{"compound": "substitutional Mg at a site 4.6 Å below the Mo(100) surface", "method": "BEEF-vdW on rescaled rev-vdW-DF2 geometries", "remark": "the same calculation in rev-vdW-DF2 missed its lab check on pure metals; run without spin, though it may be magnetic", "substitution energy (Mg taken from solid Mg, Mo returned to solid Mo) [eV]": 1.24}